Calculated properties

amorphous Ga2O3, O atom (of a hydroxyl; neighbours Ga at 1.86 Å (which has 4 O), Ga at 1.95 Å (5 O); H at 1.009 Å; 1.01 Å from the defect) at interstitial H (charge +1; as a hydroxyl; nearest metals Ga at 2.4 Å, Ga at 2.4 Å, Ga at 2.6 Å, Ga at 2.7 Å and Ga at 3.4 Å); r²SCAN (remark: such values missed their lab check; a learned potential made the glass); ¹⁷O C_Q 5.53 MHz; quadrupolar asymmetry 0.57
Si0.5Ge0.5(100)-(2×1):H, one H per dimer atom, with an added O areal density of 13.1 nm⁻², recoil ejection of Si(OH)2 from the surface, kick along the outward normal to the group Si(OH)2 as a whole, which has 2 Si-O bonds to the surface and whose Si lies 1.80 Å below the highest atom, 1.22 nm² cell at 0 K, one trajectory after a recoil of 12.34 eV, the departing fragment being the kicked atoms with any ligands that hung on them, less any that have broken away; r2SCAN molecular dynamics; backward pull on the departing fragment at 8.46 fs 7.58 eV/Å; backward pull on the departing fragment at 19.42 fs 8.81 eV/Å; backward pull on the departing fragment at 34.04 fs 2.41 eV/Å; backward pull on the departing fragment at 57.27 fs 2.87 eV/Å; backward pull on the departing fragment at 102.44 fs 1.73 eV/Å
CoCl2(10-14) surface with one added formula unit of CoCl2, reaction Co* + 2 Cl* + H2(g) → CoHCl(g) + HCl(g) at the added Co atom (originally bonded to 4 Cl), 1.49 nm² cell; HSE06-D3(BJ)//r2SCAN+rVV10 (remark: r2SCAN+rVV10 missed its lab check on which materials etch; a structure isn't fully relaxed); overall reaction energy per atom removed 3.01 eV
RhAl-on-RhAl(110) ALD (thermal, Al/Rh-terminated starting surface, RhH(PF3)4 → Al(CH3CH(CH2)CH3)3), doses: 10 Pa for 2 s then 100 Pa for 10 s, with 5 s purges; a mean-field microkinetic model on optB88-vdW//rev-vdW-DF2 (worse than guessing on published processes) (remark: this model missed its lab check; growth from the precursor alone may be false; saturation is unsure, as dense layers rebuild the surface; no growth of RhAl, with solid AlP favoured; that may be false, as this functional puts deposition too far uphill; the co-reactant alone keeps depositing its own metal; not yet steady); net Al GPC at 300 °C 0.041 atoms/nm²
Si on a Ni site at the metastable structure of the coincident-site interface of NiAl(110) with wurtzite AlN(000-1) (N termination), one solute atom per 0.93 nm², matched at 8:11 surface cells, rotated by 12.4°, AlN strained by 3.7% and -2.7%; r²SCAN (remark: this method missed its lab check; an idealized interface, with no sites tried inside the AlN; the clean interface may be only metastable; the conductor would break within itself first; the fracture surfaces are metastable; includes a transfer of charge that parted faces wouldn't have); change in Griffith work of interfacial separation per solute atom (Rice-Wang, negative if embrittling), solute on the AlN fracture surface -3.38 eV; solute-induced change in the work of separation per unit area, with the solute left on the AlN fracture surface -0.58 J/m2
fluorine-terminated m-HfO2(-111) with a F surface density of 18.3 nm⁻², ligand transfer F* + B(OCH3)3 → OCH3* + BF(OCH3)2, which hands OCH3 to a top Hf atom (originally bonded to 5 F and 3 O), 1.31 nm² cell; rev-vdW-DF2//r2SCAN+rVV10 (remark: r2SCAN+rVV10 missed its lab check on barriers; a higher saddle may lie on the way; other bonds change too; the barrier may be largely the molecule's release from another site; the product has a lower form; the starting site has a lower form; the surface is metastable, as it has a lower form); overall activation energy with desorption included, taken as the largest climb from any state to a later one 0.84 eV
HCO adsorbed on Ru(0001) precovered with 2.0 CH2CHCHCH2 per nm², 1.02 nm² cell; r2SCAN+rVV10//rev-vdW-DF2 (remark: the same calculation in rev-vdW-DF2 missed its lab check on clean surfaces; an adsorbed state may be short-lived); energy of formation from CH4(g), H2O(g) and H2(g) 1.22 eV
Si-O bond breaking by OH⁻(aq) in SiO2 modeled as a SiF3-OSiH3 cluster, 2 further explicit waters, etchant at 1 mol/L, associative path; LC-ωPBE-D3(BJ)/SMD//B3LYP-D4 (remark: this method missed its lab check; no saddle was found, so a constrained structure stands in for it); free energy of TS1 (Si–O formation with H transfer) relative to the isolated reactants at 25 °C 34.0 kJ/mol
bare, unpassivated (0001) surface of the α polymorph of Al2O3, N atom (in NH2; bonded to 2 H, and to Al of the surface) of the adsorbed product of the step NH3 → NH2* + H* (NH3 dissociates at a bond to H), coverage 0.73 per nm²; r2SCAN ΔSCF on r2SCAN+rVV10 geometries (remark: the product may have lower forms); binding energy Eb of the nitrogen 1s level with respect to the vacuum level of the surface without adsorbates (calibrated to one measured line) 402.35 eV
3R-MoS2 [R3m], Pt on Mo's site, with the pure elements as reservoirs; rev-vdW-DF2 with HSE06 band edges (remark: not checked against measurements); midgap formation energy 4.86 eV; q minimizing the formation energy E_f(q) at EF = Eg/2 above the VBM -1 e
Si(001)–HfO2 interface, Hf atom (bonded to 5 O at 1.97 to 2.15 Å; 2.3 Å from the defect's centre; 3.0 Å into the amorphous HfO2 from the interface) at an O vacancy (charge +2; 3.2 Å into the amorphous HfO2 from the interface) in a stack; HSE06 (remark: one small model of the interface); Hf IAO charge (ground state) 1.59 e
an O vacancy near the interface of amorphous Hf0.5Zr0.5O2 on amorphous SiO2, 1.2 Å into the amorphous Hf0.5Zr0.5O2 from interface 1; HSE06 (remark: one site in one model; a metastable level; this method missed its lab check); +1/0 CTL referenced to the VBM of amorphous Hf0.5Zr0.5O2 3.77 eV
atomic Ru adsorbed on Ru/Si-terminated CsCl-type RuSi(110) precovered with 14.4 Ru per nm², 0.97 nm² cell; rev-vdW-DF2 (remark: the surface itself rearranges; the program warned about an electronic state); shortest bond between an Ru atom of the adsorbate and an Ru atom of the surface 2.49 angstrom; shortest Ru–Si bond length between adsorbate and surface 2.87 angstrom
rutile SnO2 [P42/mnm], Si on O's site; r²SCAN; Si displacement from the ideal lattice site, charge state +6 1.71 angstrom; nearest-neighbor Si-O distance (charge state +5) 1.72 angstrom; Si displacement from the ideal lattice site, charge state +5 1.72 angstrom; Si displacement from the ideal lattice site, charge state +4 1.74 angstrom
hydrogen-passivated silicon (110) surface outside the reaction site, reaction GeCl4(g) → GeCl3* + Cl* (dissociative adsorption) at two top atoms that face each other across a trough (bare Si and bare Si), 1.25 nm² cell; rev-vdW-DF2//r2SCAN+rVV10 (remark: r2SCAN+rVV10 missed its lab check on barriers); activation energy with respect to the adsorbed reactant -0.09 eV; apparent activation energy (TS relative to the separated reactants) -0.47 eV; activation energy of the reverse reaction 2.52 eV; maximum uphill energy along the reaction pathway, from any state to any later one 0.00 eV
β-Si3N4(0001) (NH2: 6.0/nm², NH: 6.0/nm²), reaction Ga-N-H* + TiCl4 → Ga-N-TiCl3* + HCl (next cycle's ligand exchange; following N-H* + GaMe3 → N-GaMe2* + CH4 and then N-GaMe2* + NH3 → N-GaMe(NH2)* + CH4 and then N-GaMe(NH2)* + NH3 → N-Ga(NH2)2* + CH4; the grafted Ga is bonded to one N and one NH2 of the surface), 1.50 nm² cell; r2SCAN+rVV10; Ti–N interatomic distance for the new bond in the product structure 1.76 angstrom